r2SCAN+rVV10 gives a 5-atom Mg cluster on α-cristobalite SiO2(101) with 4.9 F per nm² (lowest heaped or upright form) a minimum Mg-Mg interatomic distance in the cluster of 2.95 Å, a min. distance to a surface fluorine atom of 3.29 Å, a net atomic charge summed over the cluster, Bader method of 0.19 e, a Hirshfeld net spin population N↑ − N↓ of the cluster of 0.1 Bohr magnetons and a cluster–substrate binding energy excluding the relaxation of the detached cluster (positive = bound) of 0.37 eV.
r2SCAN+rVV10 predicts that a supported Mg_2 cluster on bare TiN(100) (lowest-energy flat-lying configuration) has a minimum Mg-Mg interatomic distance in the cluster of 3.01 Å, a min. distance to a surface nitrogen atom of 2.14 Å, a Hirshfeld net spin population N↑ − N↓ of the cluster of 0.0 Bohr magnetons and a cluster–substrate binding energy excluding the relaxation of the detached cluster (positive = bound) of 2.22 eV.
r2SCAN+rVV10 gives 5-atom Mg cluster on clean Ge(100), p(2×2) asymmetric-dimer reconstruction (lowest-energy flat-lying configuration) (remark: an atom lies within the surface; the flat form isn't level) a minimum Mg-Mg interatomic distance in the cluster of 3.02 Å, a min. distance to a surface germanium atom of 2.60 Å, a Hirshfeld net spin population N↑ − N↓ of the cluster of 0.0 Bohr magnetons and a cluster–substrate binding energy excluding the relaxation of the detached cluster (positive = bound) of 8.73 eV.
GGA-PBEsol gives a 6-atom Mg cluster on Ti(0001) (lowest flat-lying form) (remark: the program warned about an electronic state; the slab's magnetism may be an artefact) a minimum Mg-Mg interatomic distance in the cluster of 3.21 Å, a min. distance to a surface titanium atom of 2.72 Å, a Hirshfeld net spin population N↑ − N↓ of the cluster of 0.0 Bohr magnetons and a cluster–substrate binding energy excluding the relaxation of the detached cluster (positive = bound) of 10.82 eV.